Simulation summary

Task: estimate the DFT (LDA) result for Zn/Sn co-substituted wurtzite AlN with cation-site fractions of 8.33% Zn and 8.33% Sn (σ = 0, monodomain, single SQS configuration, Al40Zn4Sn4N48) (remark: not checked against measurements).
Answer: C11 364 GPa, C12 139 GPa, C13 112 GPa, C33 346 GPa and C44 101 GPa

Q: What does DFT-PBEsol give for wurtzite Al0.67Sc0.33N containing 16.7 at.% gallium relative to total cations ((0001) growth plane, +1% biaxial strain, one quasi-random Al24Sc16Ga8N48 simulation cell, free of domain walls) (remark: not checked against measurements)?
A: The C11 is 283 GPa, the C12 is 141 GPa, the C13 is 126 GPa, the C33 is 173 GPa and the C44 is 97 GPa.

Task: estimate the DFT-HSE06 result for polar Pca2₁ Hf0.5Zr0.5O2 containing Tb on 12.5% of cation sites together with compensating O-site vacancies on 3.12% of O sites (no applied stress, random alloy modelled by one Hf14Zr14Tb4O62 SQS, single-domain, axis convention: 1 the longest axis, 3 parallel to P on the fluorite-referenced branch) (remark: not checked against measurements).
Answer: C11 310 GPa, C22 381 GPa, C33 384 GPa, C23 130 GPa, C13 101 GPa and C12 132 GPa

Q: What does DFT-PBEsol give for polar Pca2₁ HfO2 containing Gd on 6.25% of cation sites together with compensating O-site vacancies on 1.56% of O sites ((001) film, -2% biaxial strain, Hf30Gd2O63 SQS cell, single domain, axis 1 = long axis, axis 3 ∥ P (fluorite reference)) (remark: not checked against measurements)?
A: The C11 is 427 GPa, the C22 is 383 GPa, the C33 is 404 GPa, the C23 is 144 GPa, the C13 is 141 GPa and the C12 is 191 GPa.

Q: What does DFT-PBEsol give for polar Pca2₁ Hf0.5Zr0.5O2 containing Y on 6.25% of cation sites together with compensating O-site vacancies on 1.56% of O sites ((001) film, -3% biaxial strain, Hf15Zr15Y2O63 SQS cell, single domain, axis 1 = long axis, axis 3 ∥ P (fluorite reference)) (remark: not checked against measurements)?
A: The C11 is 440 GPa, the C22 is 375 GPa, the C33 is 414 GPa, the C23 is 155 GPa, the C13 is 150 GPa and the C12 is 213 GPa.

Task: estimate the DFT-r2SCAN result for wurtzite AlN containing 4.17 at.% chromium relative to total cations (σ = 0, monodomain, single SQS configuration, Al46Cr2N48) (remark: not checked against measurements).
Answer: C11 374 GPa, C12 162 GPa, C13 112 GPa, C33 359 GPa and C44 119 GPa

Q: What does DFT-r2SCAN give for polar orthorhombic (Pca21) Hf0.5Zr0.5O2 with Cd on 3.12% of the cation sites and compensating vacancies on 1.56% of the O sites (stress-free, one quasi-random Zr16Hf15CdO63 cell, single domain, axis 1 the long one and 3 along the polarization as counted from fluorite) (remark: not checked against measurements)?
A: The C11 is 358 GPa, the C22 is 384 GPa, the C33 is 386 GPa, the C23 is 129 GPa, the C13 is 111 GPa and the C12 is 140 GPa.

Q: What does r2SCAN+rVV10 give for Hf-doped wurtzite Al0.67Sc0.33N with Hf on 18.8% of cation sites and charge-compensating vacancies on 6.25% of cation sites (σ = 0, monodomain, single SQS configuration, Al20Sc16Hf9N48) (remark: not checked against measurements)?
A: The C11 is 259 GPa, the C12 is 167 GPa, the C13 is 136 GPa, the C33 is 128 GPa and the C44 is 119 GPa.

Task: estimate the DFT (LDA) result for ferroelectric orthorhombic (Pca2_1) HfO2 with 1.56% uncompensated oxygen vacancies (per O site) ((111) thin film biaxially strained by 0%, Hf32O63 simulation cell, single-domain state, x_1 along the long axis, x_3 along P measured from fluorite) (remark: not checked against measurements).
Answer: C11 428 GPa, C22 411 GPa, C33 386 GPa, C23 137 GPa, C13 135 GPa and C12 174 GPa

Task: estimate the r2SCAN+rVV10 result for Be/Si co-substituted wurtzite AlN with cation-site fractions of 8.33% Be and 8.33% Si (σ = 0, monodomain, single SQS configuration, Al40Be4Si4N48) (remark: not checked against measurements).
Answer: C11 412 GPa, C12 138 GPa, C13 107 GPa, C33 378 GPa and C44 124 GPa

Q: What does DFT (LDA) give for polar Pca2₁ Hf0.5Zr0.5O2 containing Er on 6.25% of cation sites together with compensating O-site vacancies on 1.56% of O sites (no applied stress, random alloy modelled by one Hf15Zr15Er2O63 SQS, single-domain, axis convention: 1 the longest axis, 3 parallel to P on the fluorite-referenced branch) (remark: not checked against measurements)?
A: The C11 is 396 GPa, the C22 is 391 GPa, the C33 is 380 GPa, the C23 is 135 GPa, the C13 is 133 GPa and the C12 is 167 GPa.

Q: What does r2SCAN+rVV10 give for wurtzite Ga0.75Sc0.25N containing 2.08 at.% gadolinium relative to total cations (σ = 0, monodomain, single SQS configuration, Ga35Sc12GdN48) (remark: not checked against measurements)?
A: The C11 is 293 GPa, the C12 is 141 GPa, the C13 is 120 GPa, the C33 is 260 GPa and the C44 is 78 GPa.